Simulation summary

Hf$_{2}$SnS$_{5}$Se (Cm) by LDA => electron effective mass 0.60 m_0
Cd$_{3}$ZnTe$_{4}$ (Pmc2$_{1}$), (010) facet, 15.6 Å thick film by HSE06 => calculated band gap E$_{g}$ 1.97 eV
Nb$_{2}$RhCo (P4/mmm), neutral missing Nb atom (v$_{Nb}$), 32 atoms per supercell, pure elements as reference by HSE06 (remark: doubtful: it includes the strain energy of another functional's geometry) => ΔE$_{f}$ 1.49 eV
TaNbInC (P-6m2), (11-20) surface, 7.9 Å film by r2SCAN+SOC (remark: doubtful: it includes the strain energy of another functional's geometry) => E$_{surf}$ 2.35 J/m²
Ti$_{3}$Ir (Fm$\bar{3}$m), (110) facet, 4.4 Å thick film by r2SCAN => density of electronic states g(E) within roughly 0.2 eV on either side of the Fermi level 1.676 states/eV per atom
Co$_{2}$AgCu (R3m) by HSE12s => calculated band gap E$_{g}$ 0.00 eV
LiAgAl$_{2}$S$_{4}$ (I$\bar{4}$), neutral missing Al atom (v$_{Al}$) (site 2 of 2), 32 atoms per supercell, pure elements as reference by HSE06 (remark: doubtful: it includes the strain energy of another functional's geometry) => ΔE$_{f}$ 8.03 eV
PbSn2Te3 (Immm), neutral Pb-on-Sn antisite, 30-atom cell, from the pure elements by HSE06 (remark: doubtful: it includes the strain energy of another functional's geometry) => ΔE$_{f}$ -0.38 eV
SrLaAgIn (F$\bar{4}$3m), (110) facet, 8.2 Å thick film by r2SCAN+SOC (remark: doubtful) => density of electronic states g(E) within roughly 0.2 eV on either side of the Fermi level 0.785 states/eV per atom
Sr3CoC3PN2 (Pm) by PBEsol => E$_{f}$ -0.50 eV per atom
scheelite-type BaWO4 (I41/a), Na substituting for W, 1 in 8 by r2SCAN => total spin magnetic moment of the cell 5 μB, largest local magnetic moment (spin contribution) 0.812 μB
CsInBr2 (C2/c) by MACE-MPA-0 (machine-learned potential) (remark: doubtful: it relaxed to a cell whose proportions differ from the given one's by over 8%) => G$_{VRH}$ 2.94 GPa, Young's modulus (Voigt–Reuss–Hill average) 7.88 GPa, ν$_{H}$ 0.340, aggregate compressional wave velocity V$_{P}$ 1.834 km s⁻¹, polycrystalline shear wave velocity 0.903 km s⁻¹, Debye temperature from elastic constants 83.70 K
Rh$_{5}$Ni, thin film exposing the (110) face, ~8 Å thick ({100} of the parent cubic lattice), outermost Ni replaced by Co by HISS => calculated band gap E$_{g}$ 0.00 eV
Nb4Cr2RuPd (Pm) by PBEsol => density of electronic states g(E) within roughly 0.4 eV on either side of the Fermi level 0.979 states/eV per atom, spin polarization near E$_{F}$ 4.70 %, largest local magnetic moment (spin contribution) 1.176 μB, alloy formation enthalpy from the Pm$\bar{3}$ parent compounds Cr$_{6}$RuPd and Nb$_{6}$RuPd 48.47 meV atom⁻¹
Hf$_{6}$GaP$_{2}$ (P$\bar{6}$2m) by HSE06 (remark: doubtful: it includes the strain energy of another functional's geometry) => E$_{f}$ -0.83 eV per atom
Ba5SrTiO8 (Immm) by HSE06 => calculated band gap E$_{g}$ 3.49 eV
MgSc$_{2}$InN (P4/mmm), neutral missing Sc atom (v$_{Sc}$), 30-atom supercell by HSE12s => density of electronic states g(E) within roughly 0.4 eV on either side of the Fermi level 0.257 states/eV per atom
Ca$_{3}$MgO$_{4}$ (Pmmm) by BLYP+U => calculated widest band gap in the vicinity of the Fermi level 4.022 eV, calculated energy of the lowest unoccupied state relative to the highest occupied state 4.022 eV
Fe$_{2}$Co (P$\bar{3}$m1) by PBEsol+SOC => magnetic moment per atom 2.27 μ_B/atom
Y$_{10}$In$_{3}$Te$_{3}$ (P$\bar{6}$2m), neutral Te antisite on the Y site (Te$_{Y}$) (next to 3 In, 2 Te and 10 Y), 32 atoms per supercell, pure elements as reference by PET-OMat-S (machine-learned potential) => ΔE$_{f}$ 0.36 eV
Ta$_{2}$Pd$_{9}$Au (P4/mmm), neutral Pd antisite on the Ta site (Pd$_{Ta}$), 24-atom supercell by OFR2 => density of electronic states g(E) within roughly 0.4 eV on either side of the Fermi level 0.704 states/eV per atom
BaAuAl$_{2}$Ge (I4mm) by PET-MAD-S 1.6 (machine-learned potential) => mean atomic volume 22.4 Å^3/atom
TiVNi$_{2}$Si$_{2}$Ge$_{2}$ (Fmmm) by N12 => calculated band gap E$_{g}$ 0.00 eV
Zr$_{5}$MnSb$_{3}$ (P6$_{3}$/mcm) by mBEEF => density of electronic states g(E) within roughly 0.4 eV on either side of the Fermi level 0.713 states/eV per atom, spin polarization near E$_{F}$ -13.36 %, largest local magnetic moment (spin contribution) 3.493 μB